With r2SCAN+rVV10, we obtain for the reaction Nb-O + H2S → Nb-SH + H-O of one molecule with one Nb-O bond in a-Nb2O5 (reacted configuration for one typical 1.86 Å bond, starting first shell of attacked Nb: 6 O, of departing O: 2 Nb, starting angle at O 145°) (remark: a learned potential made the glass; other bonds change too; the molecule splits at another bond first) a separation between the Nb under attack and the departing O of 3.18 angstrom, a distance from the molecule-derived S to the attacked Nb site of 2.44 angstrom, a d(S_molecule–H_transferred) of 3.83 angstrom and a distance between the leaving O and the transferred H of 0.97 angstrom.